Computed values

Compound; Symmetry; System; Functional; Remark; Result
BaLa2MnS5; I4/mcm, No. 140; neutral Mn vacancy, Mn-rich chemical potentials; r2SCAN; -; "ΔE_f without atomic relaxation 4.27 eV; change in total magnetic moment 5 Bohr magnetons"
Ga3IrY3 (0 0 1); C2/m, No. 12; Ga-terminated, with Ir beneath; r2SCAN; -; E_vac − E_F 4.0 eV
B3LaMgO7 (2 2 1); Cmme, No. 67; terminated by a half-occupied layer of O, with B beneath, from the bulk band edges; HSE06; -; EA 2.0 eV
AlCo2GaIr2Ti2; P-4m2, No. 115; -; r2SCAN; -; N(E_F) with SOC 0.29 per eV per atom
La3Pt4 (14-50); R-3, No. 148; Pt-terminated, with La beneath; r2SCAN; -; outward relaxation of surface Pt atoms relative to the slab center -0.30 Å
Fe2Ni (0 0 1); Cmcm, No. 63; Fe2Ni-terminated, with Fe2Ni beneath; r2SCAN; -; isotropic surface stress f (tensile positive) 3.0 N/m
Al5Bi3O12; Ia-3d, No. 230; O vacancy; r²SCAN with HSE06 band edges; further charges may be stable; "(2+/0) defect level above the top of the valence band 2.49 eV; (2+/0) defect level below the bottom of the conduction band 1.87 eV; (0/2-) defect level above the top of the valence band 3.34 eV; (0/2-) defect level below the bottom of the conduction band 1.02 eV"
hcp Al; P63/mmc; dilute Mo solute; r2SCAN; it replaces Al; "E_sol relative to the pure solute element -0.74 eV; volume change -5.5 Å³ per solute atom; maximum binding energy between the solute and a neighbouring vacancy -0.17 eV"